{"formula": "As3GaIn5P3", "sg": "Pm", "case": "Mg_{In} (site 2 of 5), 1/10 substitution", "xc": "r2SCAN+rVV10", "calculated gap between filled and empty levels [eV]": 0.000}
{"formula": "C2MoTa", "sg": "P-3m1", "case": "neutral V_{Ta}, 36-atom cell, chemical potentials of the pure elements", "xc": "DFT-r2SCAN", "formation energy [eV]": 4.34}
{"formula": "C3Hf3N3Sc2Y", "sg": "Cm", "xc": "PET-OMAD-S (machine-learned potential)", "formation energy [eV/atom]": -1.41}
{"formula": "Fe2O9SnSr3", "sg": "P-3", "case": "neutral V_{Fe}, cell size N_atoms = 45", "xc": "r2SCAN+rVV10", "density of states within about 0.4 eV of the Fermi level [states/eV per atom]": 0.151, "spin polarisation near the Fermi level [%]": 28.32, "net spin moment of the cell [μB]": 16.01, "largest spin moment on one atom [μB]": 2.935}
{"formula": "Pb2Se9Sn3Sr", "sg": "C2", "xc": "DFT (LDA)", "remark": "doubtful: it includes the strain energy of another functional's geometry", "formation energy [eV/atom]": -0.48}
{"formula": "Cu4NbPd", "sg": "F-43m", "case": "neutral V_{Cu}, 24-atom cell, chemical potentials of the pure elements", "xc": "r2SCAN+SOC", "remark": "doubtful: it includes the strain energy of another functional's geometry", "formation energy [eV]": 0.89}
{"formula": "MnPt5", "sg": "C2/m", "case": "neutral Mn_{Pt} (site 3 of 3), cell size N_atoms = 36", "xc": "DFT-PBEsol", "mean outward shift of the defect site's first shell of neighbours [Å]": -0.027, "largest shift of a host atom [Å]": 0.077}
{"formula": "Au4Ba8Rh", "sg": "R-3m", "case": "neutral V_{Au} (site 1 of 2), cell size N_atoms = 26", "xc": "DFT-r2SCAN", "mean outward shift of the defect site's first shell of neighbours [Å]": 0.129, "largest shift of a host atom [Å]": 0.131}
{"formula": "F9GaSc2", "sg": "P-3m1", "xc": "DFT-PBEsol", "remark": "doubtful: two programs disagree under PBEsol", "volume [Å³/atom]": 15.3}
{"formula": "C7Nb2STa8", "sg": "Cc", "case": "large pair separation", "xc": "HISS", "density of states within about 0.4 eV of the Fermi level [states/eV per atom]": 0.273}
{"formula": "Cu2InAlS2Se2", "sg": "C2", "case": "P substituting for Se, 1 in 10", "xc": "DFT-PBEsol", "calculated widest gap near the Fermi level [eV]": 0.533, "calculated gap between filled and empty levels [eV]": 0.000}
{"formula": "LaP2Pt2Sr(11-20)", "sg": "P-3m1", "case": "film thickness 8.3 Å", "xc": "DFT-r2SCAN", "work function [eV]": 3.72}
{"formula": "CuFe2Pd6(010)", "sg": "Fmmm", "case": "film thickness 10.9 Å", "xc": "DFT-PBEsol", "calculated band gap [eV]": 0.00}
{"formula": "Ge5La8Pt", "sg": "I-4", "case": "neutral V_{Ge} (site 2 of 2), cell size N_atoms = 28", "xc": "DFT-PBEsol", "calculated gap between filled and empty levels [eV]": 0.000}
{"formula": "zirconium diselenide", "sg": "P63mc", "case": "ultrathin sheet, 2L", "xc": "HSE12", "electron effective mass [m_e]": 0.39}
{"formula": "Mo2Nb3W(001)", "sg": "Imma", "case": "film thickness 20.3 Å", "xc": "SG4", "density of states within about 0.2 eV of the Fermi level [states/eV per atom]": 0.756}
{"formula": "Ga3Mg2Ni(010)", "sg": "Cmcm", "case": "film thickness 4.2 Å", "xc": "vdW-DF2", "work function [eV]": 4.16}
{"formula": "Ta2PtAl3", "sg": "P63/mmc", "case": "(10-10) surface, 4.5 Å film", "xc": "DFT-r2SCAN", "work function [eV]": 4.35}
{"formula": "Pb5SnTe6", "sg": "P2/m", "case": "Se substituting for Te (site 2 of 4), 1 in 12", "xc": "DFT-r2SCAN", "substitution energy [eV]": -0.23}
{"formula": "Fe13Ga9", "sg": "C2/m", "case": "neutral V_{Fe} (site 4 of 6), 44-atom host supercell, Fe-rich regime", "xc": "BEEF-vdW", "remark": "doubtful: it includes the strain energy of another functional's geometry", "formation energy [eV]": 1.14}
{"formula": "Co2Mn", "sg": "Fd-3m", "xc": "DFT (LDA)", "density of states within about 0.4 eV of the Fermi level [states/eV per atom]": 1.498, "spin polarisation near the Fermi level [%]": -11.12, "largest spin moment on one atom [μB]": 3.243}
{"formula": "AuPd3Sn6(11-20)", "sg": "R-3m", "case": "film thickness 8.8 Å", "xc": "DFT-HSE06", "calculated band gap [eV]": 0.00}
{"formula": "Mn2Fe2Co3", "sg": "I4/mmm", "xc": "PET-OMat-S (machine-learned potential)", "remark": "without LO-TO splitting", "highest zone-center phonon [cm-1]": 264}
{"formula": "Al5As2P2Sb", "sg": "Imm2", "xc": "DD-RSH-CAM", "calculated band gap [eV]": 1.47}
{"formula": "CaPd4Ga2Al", "sg": "R-3m", "case": "neutral Al-on-Ga antisite, 32-atom cell", "xc": "DFT-r2SCAN", "mean outward shift of the defect site's first shell of neighbours [Å]": -0.026, "largest shift of a host atom [Å]": 1.104}
{"formula": "Hf5SSe9", "sg": "Cm", "xc": "vdW-DF", "calculated smallest direct gap [eV]": 0.786}
{"formula": "BaCoO6SrV", "sg": "F-43m", "xc": "PET-OMat-S (machine-learned potential)", "shear modulus (Hill average) [GPa]": 87.12, "Young's modulus (Hill average) [GPa]": 201.5, "highest zone-centre vibration of the computed cell [cm⁻¹]": 659.0, "Poisson's ratio (Hill average)": 0.156, "longitudinal speed of sound in a polycrystal [km/s]": 5.969, "transverse speed of sound in a polycrystal [km/s]": 3.809}
{"formula": "Ba2Si3Zn", "sg": "Fmmm", "xc": "OFR2", "density of states within about 0.4 eV of the Fermi level [states/eV per atom]": 0.414}
{"formula": "Ta4V2Si5", "sg": "C2/c", "case": "As substituting for Si (next to 3 Si, 5 Ta and 2 V), 1 in 20", "xc": "DFT-r2SCAN", "substitution energy [eV]": 0.57}
{"formula": "AsCo3P2Sc6", "sg": "C2", "xc": "BLYP", "density of states within about 0.4 eV of the Fermi level [states/eV per atom]": 0.708}
{"formula": "Co2Cu2NiRu3", "sg": "C222", "case": "Pd_{Co} (site 2 of 2), 1/8 substitution", "xc": "DFT-PBEsol", "density of states within about 0.4 eV of the Fermi level [states/eV per atom]": 1.322, "spin polarisation near the Fermi level [%]": -14.45, "net spin moment of the cell [μB]": 9.648, "largest spin moment on one atom [μB]": 1.064}
{"formula": "lead dioxide", "sg": "Pnma", "xc": "DFT-r2SCAN", "density of states within about 0.4 eV of the Fermi level [states/eV per atom]": 0.554}